Calculated properties

With DFT-r2SCAN, we obtain for Ni8Sb2P (space group #12) a ρ of 8.996 g/cm^3, a nearest-neighbor distance averaged over all atoms of 2.326 Å, an a-axis length of 13.39 Å, a b of 4.109 Å, a cell length c of 5.471 Å and a β (conventional cell) of 114.1 °.
Calculations on AuAsSe4 (space group #15) with DFT (LDA) yield a calculated direct gap E_g,dir of 0.609 eV.
Calculations on YSc2Au3 (space group #123) with LAK yield a volume per atom of 21 Å^3/atom.
Calculations on α-NbO2 (space group I41/a) (at 6 GPa) with DFT-r2SCAN (remark: without LO-TO splitting) yield a highest Γ-point phonon frequency of 802 cm⁻¹.
Calculations on TaWCo4 (space group P-3m1) with AM05 yield a calculated E_g of 0.0 eV.
With DFT-PBEsol, we obtain for TiNb11 (space group #65) an incompressibility of 175 GPa.
Calculations on ZnCu7 (space group Fm-3m) with DFT-r2SCAN yield a DOS within ~0.2 eV of E_F of 0.294 states/eV per atom.
With DFT-r2SCAN, we obtain for BaNa2GeSSe3 (space group #35) a formation enthalpy of -1.3 eV/atom.
With rMS-RPBEl, we obtain for Cu6GeO8 (space group #225) (external pressure of 6 GPa) a volume per atom of 12 Å^3/atom.
With DFT-PBEsol, we obtain for Cu2CdSiSSe3 (space group #8) (remark: without LO-TO splitting) a highest Γ-point phonon frequency of 456 cm⁻¹.
Calculations on In5GaAlN7 (space group #160) with PET-MAD-S 1.6 (machine-learned potential) yield a stiffness matrix element C44 of 103.4 GPa, a ν (Hill average) of 0.288, a polycrystalline P-wave velocity of 6.502 km/s, a transverse wave speed c_T in a polycrystalline solid of 3.545 km/s and a Debye temperature from elastic wave velocities of 521.5 K.
With vdW-DF-C09, we obtain for TiCu6Al (space group #25) a volume per atom of 12 Å^3/atom.